GGA-PBEsol predicts that monoclinic silica in No. 12 has a directional harmonic mean hole mass ⟨1/m_h*⟩⁻¹ of 1.873 m_0, a G_VRH of 152.7 GPa, a Hill-averaged Young's modulus of 377.6 GPa, a Poisson's ratio (Hill) of 0.237 and a longitudinal sound velocity v_l (polycrystalline) of 10.47 km s⁻¹. Experiment gives SiO2 (amorphous) a Poisson's ratio of 0.17 (glass). Experiment gives SiO2 (amorphous, fused quartz) a longitudinal speed of sound of 5.96 km/s. Experiment gives SiO2 (amorphous, fused silica) a Young's modulus of 72.4 GPa (298 K). Experiment gives SiO2 (amorphous, glass) a shear modulus of 31 GPa.